thermal ALD of Ni on Ni(111) from Ni(iPr-dad)2, then H2O, doses: 10 Pa for 2 s then 100 Pa for 10 s, with 5 s purges, iPr-dad: 1,4-diisopropyl-1,4-diazabutadiene | a mean-field microkinetic model on rev-vdW-DF2 (worse than guessing on published processes) (remark: this model missed its lab check; may miss an oxide, with no Hubbard U; the model has no sink for the precursor's carbon, so any that stays limits growth; no growth of Ni, with solid C favoured; that may be false, as this functional puts deposition too far uphill) | net Ni growth per cycle (100 °C): 0.00 atoms/nm² | net Ni growth per cycle (200 °C): 0.011 atoms/nm²
thermal ALD of NiSi on Ni/Si-terminated NiSi(010) (axes b < a < c) from Ni(EtCp)2, then Si3H8, doses: 10 Pa for 2 s then 100 Pa for 10 s, with 5 s purges | a mean-field microkinetic model on optB88-vdW//rev-vdW-DF2 (worse than guessing on published processes) (remark: this model missed its lab check; growth from the precursor alone may be false; the model has no sink for the precursor's carbon, so any that stays limits growth; unlimited, CVD-like growth from an endless supply of gas, off the film's composition, with solid C favoured; the precursor alone deposits more if its residues can form a compound) | net Ni growth per cycle (400 °C): 1.3 atoms/nm² | net Si growth per cycle (400 °C): 2.7 atoms/nm²
thermal ALD of Ni2Si on Ni-terminated δ-Ni2Si(100) (axes b < a < c) from Ni(CH2CHCH2)2, then Si2Cl6, then H2, doses: 10 Pa for 2 s then 100 Pa for 10 s then 100 Pa for 10 s, with 5 s purges | a mean-field microkinetic model on rev-vdW-DF2 (worse than guessing on published processes) (remark: this model missed its lab check; growth from the precursor alone may be false; the precursor already loosens a ligand as it lands; the model has no sink for the precursor's carbon, so any that stays limits growth; self-limited growth, off the film's composition) | net Ni growth per cycle (100 °C): 3.3 atoms/nm²
two-step thermal ALD cycle (Ni(EtCp)2 / Si2H6) depositing NiSi2 on Si-terminated NiSi2(111), doses: 10 Pa for 2 s then 100 Pa for 10 s, with 5 s purges | a mean-field microkinetic model on optB88-vdW//rev-vdW-DF2 (worse than guessing on published processes) (remark: this model missed its lab check; growth from the precursor alone may be false; the model has no sink for the precursor's carbon, so any that stays limits growth; saturation is unsure, as dense layers rebuild the surface; self-limited growth, off the film's composition) | net Ni growth per cycle (100 °C): 4.2 atoms/nm² | net Si growth per cycle (100 °C): 4.3 atoms/nm²